Au7Rh (Fm-3m, No. 225) by r²SCAN → field gradient Vzz (Rh) 0.00 ×10²¹ V/m²
CuAgZn3 (Pnma) by r²SCAN → field gradient Vzz (Cu) 1.23 ×10²¹ V/m², field gradient's asymmetry (Cu) 0.35, quadrupole coupling size (Cu) 6.53 MHz, highest NQR line (Cu) 3.33 MHz, field gradient Vzz (Ag) 1.43 ×10²¹ V/m², field gradient's asymmetry (Ag) 0.05
Ti2NiRh5 (Pbam) by r²SCAN → field gradient Vzz (Ti) -0.29 ×10²¹ V/m², field gradient's asymmetry (Ti) 0.43, quadrupole coupling size (Ti) 1.74 MHz, highest NQR line (Ti) 0.366 MHz, field gradient Vzz (Ni) 0.59 ×10²¹ V/m², field gradient's asymmetry (Ni) 0.84
Zn4CuPt5 (P4/mmm, No. 123) by r²SCAN → field gradient Vzz (Cu) -0.37 ×10²¹ V/m², field gradient's asymmetry (Cu) 0.00, quadrupole coupling size (Cu) 1.96 MHz, highest NQR line (Cu) 0.978 MHz
Ga2Zn6Ca (P4/mmm, No. 123) by r²SCAN → field gradient Vzz (Ca) 0.92 ×10²¹ V/m², field gradient's asymmetry (Ca) 0.00, quadrupole coupling size (Ca) 0.907 MHz, highest NQR line (Ca) 0.194 MHz, field gradient Vzz (Ga) 3.06 ×10²¹ V/m², field gradient's asymmetry (Ga) 0.00
ZnNa2S2 (P2_1/c, No. 14) by r²SCAN → field gradient Vzz (Zn) -4.13 ×10²¹ V/m², field gradient's asymmetry (Zn) 0.76, quadrupole coupling size (Zn) 12.2 MHz, highest NQR line (Zn) 3.35 MHz
AlNi5Sc12 (Immm, No. 71) by r²SCAN → field gradient Vzz (Al) 1.04 ×10²¹ V/m², field gradient's asymmetry (Al) 0.41, quadrupole coupling size (Al) 3.70 MHz, highest NQR line (Al) 1.08 MHz
YGd5N6 (C2/m, No. 12) by r²SCAN → field gradient Vzz (Y) -0.08 ×10²¹ V/m², field gradient's asymmetry (Y) 0.48
Rh4GeSb3 (Pm) by r²SCAN → field gradient Vzz (Ge) 10.7 ×10²¹ V/m², field gradient's asymmetry (Ge) 0.48, quadrupole coupling size (Ge) 50.8 MHz, highest NQR line (Ge) 8.32 MHz
NiMoZr2 (P4/mmm, No. 123) by r²SCAN → field gradient Vzz (Zr) 4.14 ×10²¹ V/m², field gradient's asymmetry (Zr) 0.00, quadrupole coupling size (Zr) 17.6 MHz, highest NQR line (Zr) 5.29 MHz, field gradient Vzz (Mo) 6.50 ×10²¹ V/m², field gradient's asymmetry (Mo) 0.00
SrRa4H10 (R-3m, No. 166) by r²SCAN → field gradient Vzz (Sr) -2.04 ×10²¹ V/m², field gradient's asymmetry (Sr) 0.00, quadrupole coupling size (Sr) 15.1 MHz, highest NQR line (Sr) 2.51 MHz
VLaF5 (C2/c, No. 15) by r2SCAN+U → field gradient Vzz (La) -9.40 ×10²¹ V/m², field gradient's asymmetry (La) 0.28, quadrupole coupling size (La) 46.8 MHz, highest NQR line (La) 9.96 MHz, field gradient Vzz (V) -3.01 ×10²¹ V/m², field gradient's asymmetry (V) 0.48
AlFeO3 (Pnma, No. 62) by r2SCAN+U → field gradient Vzz (Fe) -5.59 ×10²¹ V/m², field gradient's asymmetry (Fe) 0.95, field gradient Vzz (Al) 1.67 ×10²¹ V/m², field gradient's asymmetry (Al) 0.36, quadrupole coupling size (Al) 5.91 MHz, highest NQR line (Al) 1.73 MHz
BaFe2Nb2(PO4)6 (P21/c) by r2SCAN+U → field gradient Vzz (Nb) -1.46 ×10²¹ V/m², field gradient's asymmetry (Nb) 0.53, quadrupole coupling size (Nb) 11.3 MHz, highest NQR line (Nb) 1.84 MHz
CsTlIn2I8 (R-3) by r2SCAN+rVV10 → field gradient Vzz (In) -1.31 ×10²¹ V/m², field gradient's asymmetry (In) 0.00, quadrupole coupling size (In) 24.4 MHz, highest NQR line (In) 4.07 MHz
K3MnBrF6 (P4/mbm) by r2SCAN+U → field gradient Vzz (Mn) -1.00 ×10²¹ V/m², field gradient's asymmetry (Mn) 0.74, quadrupole coupling size (Mn) 7.94 MHz, highest NQR line (Mn) 2.19 MHz, field gradient Vzz (Br) -0.189 ×10²¹ V/m², field gradient's asymmetry (Br) 0.00